Relaxed structures from a DFT study of atomic H adsorbed on Al-terminated γ-TiAl(110) precovered with 13.9 N per nm²

They can include metastable forms and reference structures, such as a clean host or a free molecule. Learned potentials proposed many of the starting structures, and made any amorphous part.

A slab (Al48HN19Ti36), relaxed in rev-vdW-DF2 with the first 48 atoms held:
104
Lattice="12.1905 0 0 -4.0635 11.2331 0 0 0 22.5" pbc="T T F"
Al 0 1.404 6
Al 4.064 1.404 6
Al 8.127 1.404 6
Al 0 4.212 6
Al 4.064 4.212 6
Al 8.127 4.212 6
Al 0 7.021 6
Al 4.064 7.021 6
Al 8.127 7.021 6
Al 0 9.829 6
Al 4.064 9.829 6
Al 8.127 9.829 6
Ti 2.032 0 7.404
Ti 6.095 0 7.404
Ti 10.159 0 7.404
Ti 2.032 2.808 7.404
Ti 6.095 2.808 7.404
Ti 10.159 2.808 7.404
Ti -2.032 5.617 7.404
Ti 2.032 5.617 7.404
Ti 6.095 5.617 7.404
Ti -2.032 8.425 7.404
Ti 2.032 8.425 7.404
Ti 6.095 8.425 7.404
Al 0 1.404 8.808
Al 4.064 1.404 8.808
Al 8.127 1.404 8.808
Al 0 4.212 8.808
Al 4.064 4.212 8.808
Al 8.127 4.212 8.808
Al 0 7.021 8.808
Al 4.064 7.021 8.808
Al 8.127 7.021 8.808
Al 0 9.829 8.808
Al 4.064 9.829 8.808
Al 8.127 9.829 8.808
Ti 2.032 0 10.212
Ti 6.095 0 10.212
Ti 10.159 0 10.212
Ti 2.032 2.808 10.212
Ti 6.095 2.808 10.212
Ti 10.159 2.808 10.212
Ti -2.032 5.617 10.212
Ti 2.032 5.617 10.212
Ti 6.095 5.617 10.212
Ti -2.032 8.425 10.212
Ti 2.032 8.425 10.212
Ti 6.095 8.425 10.212
Al 4.124 6.921 11.408
Al 4.012 1.296 11.472
Al 0.012 1.361 11.504
Al 4.068 4.025 11.477
Al -0.006 9.812 11.543
Al 8.142 1.421 11.627
Al -0.035 4.109 11.633
Al -0.016 7.094 11.644
Al 8.134 7.078 11.582
Al 8.164 9.847 11.62
Al 4.138 9.902 11.613
Al 8.073 4.3 11.684
N 2.018 4.139 11.808
N 1.979 7.02 11.817
Ti -1.919 5.598 12.851
Ti 5.902 2.181 13.136
Ti 10.057 2.765 13.123
Ti -1.853 11.059 13.071
Ti 2.276 2.592 13.215
Ti 5.628 5.247 13.174
Ti 5.794 8.065 13.176
Ti 2.575 5.516 13.259
Ti -2.207 8.3 13.323
Ti 2.708 8.348 13.252
Ti 6.293 10.938 13.264
N -0.738 4.108 13.444
N 4.115 6.841 13.378
N -0.713 7.072 13.458
N -3.77 10.631 13.503
N 7.949 1.779 13.611
N 8.702 4.626 13.687
Ti 3.198 11.171 14.044
Al 0.44 10.171 14.179
N 5.497 0.574 14.313
Al 8.2 6.516 14.298
N 10.604 1.312 14.414
N 5.967 3.675 14.358
N 6.392 6.542 14.44
N 6.319 9.416 14.552
Al 0.526 4.067 14.743
Al 0.621 7.162 14.682
N 1.492 8.754 14.67
Al 0.203 0.925 14.762
N 1.249 2.406 14.825
Al 7.754 3.436 14.768
N -1.126 10.982 14.829
N 1.46 5.594 14.904
Al 3.897 1.318 15.049
N 9.081 8.003 14.986
Al 8.082 9.505 15.032
Al 4.213 3.871 15.098
Al 4.693 6.634 15.377
Al 9.036 1.401 15.482
Al 4.697 9.273 15.471
N 4.146 11.005 15.665
H -3.91 10.928 16.055

A slab (Al48HN19Ti36), relaxed in rev-vdW-DF2 with the first 48 atoms held:
104
Lattice="12.1905 0 0 -4.0635 11.2331 0 0 0 22.5" pbc="T T F"
Al 0 1.404 6
Al 4.064 1.404 6
Al 8.127 1.404 6
Al 0 4.212 6
Al 4.064 4.212 6
Al 8.127 4.212 6
Al 0 7.021 6
Al 4.064 7.021 6
Al 8.127 7.021 6
Al 0 9.829 6
Al 4.064 9.829 6
Al 8.127 9.829 6
Ti 2.032 0 7.404
Ti 6.095 0 7.404
Ti 10.159 0 7.404
Ti 2.032 2.808 7.404
Ti 6.095 2.808 7.404
Ti 10.159 2.808 7.404
Ti -2.032 5.617 7.404
Ti 2.032 5.617 7.404
Ti 6.095 5.617 7.404
Ti -2.032 8.425 7.404
Ti 2.032 8.425 7.404
Ti 6.095 8.425 7.404
Al 0 1.404 8.808
Al 4.064 1.404 8.808
Al 8.127 1.404 8.808
Al 0 4.212 8.808
Al 4.064 4.212 8.808
Al 8.127 4.212 8.808
Al 0 7.021 8.808
Al 4.064 7.021 8.808
Al 8.127 7.021 8.808
Al 0 9.829 8.808
Al 4.064 9.829 8.808
Al 8.127 9.829 8.808
Ti 2.032 0 10.212
Ti 6.095 0 10.212
Ti 10.159 0 10.212
Ti 2.032 2.808 10.212
Ti 6.095 2.808 10.212
Ti 10.159 2.808 10.212
Ti -2.032 5.617 10.212
Ti 2.032 5.617 10.212
Ti 6.095 5.617 10.212
Ti -2.032 8.425 10.212
Ti 2.032 8.425 10.212
Ti 6.095 8.425 10.212
Al 4.143 6.933 11.409
Al -0.037 1.313 11.512
Al 3.991 1.302 11.522
Al 4.042 3.99 11.545
Al 8.172 1.43 11.591
Al -0.049 4.115 11.572
Al 8.151 7.056 11.602
Al -0.016 9.798 11.577
Al 8.175 9.801 11.635
Al 4.161 9.874 11.595
Al 8.103 4.283 11.705
Al -0.041 7.082 11.652
N 1.998 4.2 11.764
N 1.976 7.037 11.793
Ti 1.888 2.498 12.877
Ti -1.879 5.513 12.9
Ti 5.96 2.173 13.136
Ti 10.187 2.623 13.077
Ti -1.863 11.024 13.107
Ti 5.631 5.226 13.202
Ti 2.548 5.595 13.198
Ti 5.803 8.037 13.196
Ti 2.67 8.37 13.253
Ti 6.324 10.862 13.314
N -0.622 4.01 13.446
N 4.102 6.855 13.382
Ti -2.204 8.252 13.361
N -0.706 7.018 13.479
N -3.739 10.481 13.543
N 8.008 1.793 13.577
N 8.738 4.649 13.751
N 5.579 0.519 13.948
Ti 3.297 11.156 13.922
Al 8.199 6.475 14.329
Al 0.438 10.288 14.32
N 6.019 3.659 14.405
N 10.615 1.219 14.483
N 6.383 6.53 14.452
N 6.316 9.366 14.616
Al 0.215 0.845 14.748
Al 0.646 7.135 14.69
N 1.442 8.775 14.67
Al 7.816 3.4 14.767
Al 0.588 4.011 14.818
N 1.325 2.32 14.931
N 1.51 5.557 14.897
N -1.136 11.076 14.897
N 9.105 7.928 15.037
Al 8.087 9.419 15.088
Al 3.1 1.651 15.204
Al 4.359 3.872 15.246
Al 4.668 6.615 15.378
Al 9.042 1.351 15.523
Al 4.669 9.255 15.496
N 4.094 10.98 15.642
H -3.884 10.855 16.075
